1. Na2Cr3Si2O8 (I4, No. 79): r2SCAN+U total magnetic moment per atom 0.27 μB per atom
2. YZn3P3 (P63/mmc, No. 194): hybrid DFT (HSE06) total magnetic moment per atom 0.00 μB per atom
3. Pt2SBr2 (I-4m2, No. 119): HSE06+D3 total magnetic moment per atom 0.18 μB per atom
4. Ba2NbMoO6 (Fm-3m): hybrid DFT (HSE06) total magnetic moment per atom 0.00 μB per atom
5. pyrite-type magnesium ditelluride (Pa-3, No. 205): DFT (r2SCAN) total magnetic moment per atom 0.00 μB per atom
6. zirconium(IV) sulfide (Pnma, No. 62): DFT (r2SCAN) total magnetic moment per atom 0.00 μB per atom
7. TaVGe (P4/nmm, No. 129): DFT (r2SCAN) total magnetic moment per atom 0.00 μB per atom
8. Nb2Mo2O11 (R-3m, No. 166): DFT (r2SCAN) total magnetic moment per atom 0.00 μB per atom
9. Pd6BePb (P4/mmm): DFT (r2SCAN) total magnetic moment per atom 0.00 μB per atom
10. Li5BiS4 (R-3m, No. 166): r2SCAN+rVV10 total magnetic moment per atom 0.00 μB per atom
11. Cs3LiBSe4 (P-1, No. 2): DFT (PBE) total magnetic moment per atom 0.00 μB per atom
12. Mn2SnSe3S (Amm2): DFT (r2SCAN) total magnetic moment per atom 0.00 μB per atom
13. potassium metatitanate (Cmc21, No. 36): r2SCANh total magnetic moment per atom 0.00 μB per atom
14. BaSrVO4 (Cc, No. 9): r2SCAN+U (remark: the magnetic order is undecided) total magnetic moment per atom 0.00 μB per atom
15. LaPtSb (P63/mmc, No. 194): DFT (r2SCAN) total magnetic moment per atom 0.00 μB per atom
16. RaThBr6 (P-1, No. 2): r2SCAN+rVV10 total magnetic moment per atom 0.00 μB per atom